{"compound": "low-cristobalite SiO₂(101) carrying 4.9 single (Q³) SiOH groups per 100 Å²", "system": "reaction In-O-H* + ZrCl4 → In-O-ZrCl3* + HCl (next cycle's ligand exchange; following O-H* + InMe3 → O-InMe2* + CH4 and then O-InMe2* + H2O → O-InMe(OH)* + CH4 and then O-InMe(OH)* + H2O → O-In(OH)2* + CH4; the grafted In is bonded to one O and one OH of the surface), 1.63 nm² cell", "method": "r2SCAN+rVV10", "remark": "the starting surface has a lower form", "zero-point correction to the activation barrier (from the adsorbed state) [eV]": -0.11, "zero-point correction to the transition-state energy (relative to the separated reactants) [eV]": -0.07, "zero-point correction to the adsorption energy before reaction [eV]": 0.04, "zero-point correction to the reaction energy (from the separated reactants to the separated products) [eV]": -0.10}
{"compound": "otherwise adsorbate-free Ge(001)-(2×1)", "system": "reaction CH3* → CH2* + H* (decomposition of an adsorbed fragment; the group's H moves to a surface Ge atom that is bonded to its site, and its C atom bonds to a surface Ge atom that is bonded to its site) at neighbouring atoms of two dimers in one row (Ge-CH3 and Ge-H), 2.56 nm² cell", "method": "r2SCAN+rVV10", "zero-point correction to the activation barrier [eV]": -0.14, "zero-point correction to the reaction energy [eV]": -0.09}